Simulation summary

Ag₇S₅ in No. 12; r2SCAN; R(450 nm): 17 %; R(550 nm): 26 %; R(633 nm): 42 %; R(650 nm): 44 %
CaIn₇ in No. 225; r2SCAN; ε1 at 633 nm: -35; dielectric loss factor ε″ at 633 nm wavelength: 14
cubic BaBiO3 in Fm-3m; r2SCAN; C11: 239 GPa; C12: 62.4 GPa; C44: 47.2 GPa
MnTaWO₆ in No. 102; r²SCAN+U; hole effective mass mh* in the (001) plane: 1.6 m_e
K4Pa3Si4O17 in C2/m; HSE06; theoretical smallest direct band-gap energy Eg,dir: 0.85 eV
Ba₂Pt₅Cu₅ in No. 47; r2SCAN; unscreened plasma energy of the conduction electrons: 3.68 eV; minimum unscreened plasma energy over polarizations: 3.27 eV; energy of the lowest plasmon mode: 22.01 eV; αs (opaque sample): 45 %; visible light transmittance of a 10 nm film: 19 %; width of the photon-energy range with hyperbolic dispersion: 0.00 eV
CrB-type strontium monosilicide; r2SCAN; interband contribution to ε2 at 0.5 eV: 9.5; interband contribution to ε2 at 0.75 eV: 9.6; interband contribution to ε2 at 1 eV: 13; interband contribution to ε2 at 1.25 eV: 7.3; interband contribution to ε2 at 1.5 eV: 5.5; interband contribution to ε2 at 2 eV: 8.3
CaMgZnIn in No. 216; r2SCAN; Ca–In nearest-neighbor distance: 3.09 Å; Mg–Zn nearest-neighbor distance: 3.09 Å